Computed values

PBEsol predicts that CaB2SiS6 (space group P1) (remark: without LO-TO splitting) has a highest Γ-point phonon frequency of 717 cm⁻¹. HSE06 gives zhangpeishanite (BaFCl) (strained +1.2% in shear between [001] and [110]) (remark: without LO-TO splitting) a highest Γ-point phonon frequency of 278 cm⁻¹. PBEsol gives tetragonal AuCu₂SbS₄ (space group #121) (+1% uniaxial deformation along [001]) (remark: without LO-TO splitting) a highest Γ-point phonon frequency of 303 cm⁻¹. PET-OMAD-S (machine-learned potential) gives Pd2Cu2InSn (space group I4mm) (-0.8% biaxial strain in the (110) plane) (remark: without LO-TO splitting) a highest Γ-point phonon frequency of 216 cm⁻¹. r2SCAN predicts that c-Zr3N4 (space group I-43d) (+1% biaxial strain in the (001) plane) (remark: without LO-TO splitting) has a highest Γ-point phonon frequency of 673 cm⁻¹. PBEsol predicts that rhombohedral perovskite LaCuO₃ (biaxially strained by -0.5% in the (10-10) plane) (remark: without LO-TO splitting) has a highest Γ-point phonon frequency of 597 cm⁻¹. r2SCAN gives CuSc2O (space group R3m) (-3% biaxial strain in the (0001) plane) (remark: without LO-TO splitting) a highest Γ-point phonon frequency of 398 cm⁻¹. EAM (force field) predicts that tetragonal TaPd (space group #129) (biaxially strained by +3% in the (001) plane) (remark: without LO-TO splitting) has a highest Γ-point phonon frequency of 159 cm⁻¹. PBEsol gives tetragonal Ga₃BP₄ (space group #115) (remark: without LO-TO splitting) a highest Γ-point phonon frequency of 635 cm⁻¹. PET-OMAD-S (machine-learned potential) predicts that orthorhombic Sc₃InN₄ (space group #47) (remark: without LO-TO splitting) has a highest Γ-point phonon frequency of 593 cm⁻¹. r2SCAN gives monoclinic CdHg₂In₃Sb₃S₃ (space group #8) (remark: without LO-TO splitting) a highest Γ-point phonon frequency of 286 cm⁻¹. PBEsol gives orthorhombic ReFeB₂ (space group #38) (using the MnFeB₂ cell parameters) (remark: without LO-TO splitting) a highest Γ-point phonon frequency of 862 cm⁻¹.